DFT results

Cu$_4$CaP$_2$ (#65)
functional: DFT (r2SCAN)
cell volume per atom: 14.3 Å³ per atom

In$_4$PdNi$_3$Sr$_4$ (#6)
functional: DFT (r2SCAN)
cell volume per atom: 23.7 Å³ per atom

NiCoIrV (#47)
functional: DFT (LDA)
cell volume per atom: 11.4 Å³ per atom

Al$_4$Ni$_2$PtTa (#160)
functional: DFT-PBEsol
cell volume per atom: 14.2 Å³ per atom

ordered BaPdSe$_{0.5}$S$_{1.5}$ (#2)
functional: DFT-PBEsol
cell volume per atom: 25.5 Å³ per atom

HfW2Se8 (P-3m1)
functional: rev-vdW-DF2
cell volume per atom: 28.5 Å³ per atom

Zr$_4$N$_4$AtI$_3$ (#38)
functional: r²SCAN+D3(BJ)
cell volume per atom: 24.6 Å³ per atom

CoCu3Al6 (P3m1)
functional: DFT-PBEsol
cell volume per atom: 14.2 Å³ per atom